aminated (001) surface of monoclinic HfO2 with 3.8 bridging NH2 and 3.8 bridging OH groups per nm², As atom (bonded to 3 H, and to Hf of the surface) of intact adsorbed AsH3, coverage 0.95 per nm²; HSE06 ΔSCF on r²SCAN+rVV10 geometries (remark: its lab check passed, but had no case like this; the surface is metastable, as it has a lower form; its calibration, in a metal, may not carry over); core-level As 3d5/2 binding energy (from the vacuum level of the adsorbate-free surface, calibrated to one measured line) 47.91 eV
clean InAs(110), surface As atom (bonded to 3 In, and to Hf of the adsorbate; 0.2 Å below the adsorbate-free surface's top heavy atom) beside the adsorbed product of the step Hf(NMe2)4 → Hf(NMe2)3* + NMe2*, coverage 0.64 per nm²; r²SCAN ΔSCF on r²SCAN+rVV10 geometries (remark: its lab check passed, but had no case like this; its calibration, in a metal, may not carry over; the product may have lower forms); core-level As 3d5/2 binding energy (from the vacuum level of the adsorbate-free surface, calibrated to one measured line) 45.30 eV
clean GaAs(110), surface As atom (bonded to 2 Ga, and to O of the adsorbate; 1.3 Å above the adsorbate-free surface's top heavy atom) beside intact adsorbed O3, coverage 0.74 per nm²; r²SCAN ΔSCF on r²SCAN+rVV10 geometries (remark: its lab check passed, but had no case like this; its calibration, in a metal, may not carry over; at best metastable, as a reacted form is lower; a bond of the surface opens); core-level As 3d5/2 binding energy (from the vacuum level of the adsorbate-free surface, calibrated to one measured line) 46.42 eV